DFT results

| Crystal | Space group | Case | Functional | Remark | Result |
|---|---|---|---|---|---|
| AlN | F-43m, no. 216 | Sb_Al at the ISF on the (111) plane, charge q = 0, vs. the same site in the bulk crystal | r2SCAN (VASP) | not checked against measurements | relative energy of the site with local hexagonal stacking 0.3 Å from the fault midplane on the cation-face side 0.442 eV; site energy at 2.2 Å from the fault center toward the anion face (hexagonal stacking) 0.158 eV; segregation energy in a cubic-stacked layer 2.8 Å from the fault centre towards the cation face 0.153 eV; E_site (cubic stacking, 4.7 Å from the fault midplane toward the anion face) 0.018 eV; E_site (cubic stacking, 12.3 Å from the fault midplane toward the anion face) -0.002 eV |
| interstitial O atom in the vicinity of the a-Al2O3/a-SiO2 interface | - | 5.5 Å from interface 2 in a-Al2O3, bonded to 1 O for q = +2 and to 2 Al for q = -2 | HSE06 | one site in one model | total spin moment in charge state +1 1 μ_B; length of the shortest bond formed by the O atom, with O, in the +1 charge state 1.298 Å; partial charge of the oxygen atom from intrinsic atomic orbitals, charge state +1 -0.21 e; largest Hirshfeld atomic magnetic moment, on O, in charge state +1 0.49 μ_B |
| reaction CH3OH* → CH3* + OH* on Rh(211) precovered with 1.7 (MeCp) per nm² | - | cell cross-section 1.78 nm^2 | rev-vdW-DF2 | this method missed its lab check on clean surfaces' barriers; the layer has a lower arrangement that the search missed; a lower path, on which other bonds change too, may exist | Ea from the adsorbed reactant 1.58 eV; Ea,rev (from separately adsorbed products) 2.56 eV; TS energy vs. gas-phase reactant 0.77 eV |
| bare Mo(110) | - | surface Mo atom (bonded to H and 10 Mo, and to Al of the adsorbate; level with the adsorbate-free surface's top heavy atom; one of 3 alike) beside intact adsorbed AlH3(NMe3), coverage 0.89 per nm² | r2SCAN+rVV10 | at best metastable, as a reacted form is lower | Mo–H bond length 1.84 Å; length of the shortest molybdenum–molybdenum bond 2.69 Å; max. Mo-Mo bond distance 3.23 Å; distance from surface Mo to the bonded Al atom of the adsorbate 2.58 Å |
| θ-Al2O3 | C2/m | vacancy of Al, on the Al site with 4 O neighbours at a mean 1.77 Å, net spin 2 μB at charge -1 and 1 μB at charge -2, in a metastable form at charge -1 | HISS + one-dimensional multiphonon theory with HSE06 coupling | from an extrapolated curve; near or past the s-wave limit, so it only shows fast capture; depends on where the coupling is taken; such values missed their lab check badly, and real capture can be far faster | direct multiphonon-emission cross section for valence-band hole capture at room temperature, q = -2 6.6e-13 cm² |
| the aqueous reaction HOCl + GeH(GeH3)3 → HCl + Ge(OH)(GeH3)3 | - | undissociated molecules at 1 mol/L in pure water, no explicit solvent | ωB97M-V/C-PCM//B3LYP-D4 | checked against only a few measurements | ΔG of reaction (25 °C) -257.8 kJ/mol |
| gaseous carbonyl fluoride (COF2) | - | C atom (bonded to O and 2 F), isolated molecule | all-electron r2SCAN ΔSCF on r2SCAN+rVV10 geometries | - | C 1s chemical shift referenced to the carbon atom bonded to 4 H in the free CH4 molecule 8.57 eV |
| m-HfO2 | - | Sr-W pair (Sr_Hf–W_Hf), charge -1, spin 1/2, about C1 symmetry, nucleus: Hf with 7 O at 2.03 to 2.24 Å, 3.55 Å from the atom with the most spin | PBEsol on HSE06 geometries | - | net spin within the atom's Voronoi cell 0.001 electrons |
| Mo3Si | Pm-3n, no. 223 | migration of the Cl interstitial, at the highest-energy saddle point for 3D diffusion, Cl coordinated by 3 Mo and 2 Si | r2SCAN | - | Bader charge on Cl -1.00 e; chlorine atomic volume V from Bader partitioning 13.3 Å3 |
| baddeleyite (ZrO2) | - | Sc-Sc pair (Sc_Zr–Sc_Zr), charge -1, spin 1/2, about C1 symmetry, nucleus: Zr with 7 O at 2.05 to 2.24 Å, 2.24 Å from the atom with the most spin | r2SCAN on HSE06 geometries | this charge is never the stable one; the isotropic part lacks core polarization; in a test radical the isotropic part was over 25% off the all-electron value | b(⁹¹Zr) (axial hf coupling, A∥ = a + 2b) 0.52 MHz |
| excess Sb atom in non-crystalline Ta4N | - | seeded in the largest open-volume sites and relaxed, site-averaged | r2SCAN | a learned potential made the glass | QB(Sb), relaxed site -1.08 e; QTAIM atomic volume of Sb at the equilibrium position 22.2 Å3; Sb magmom, relaxed site 0 μ_B; shortest Sb–X distance (X = any atom), relaxed geometry 2.68 Å |
| bulk diffusion of N in W | - | - | RPBE | the same calculation in r2SCAN missed its lab check | total activation energy for diffusion 0.68 eV |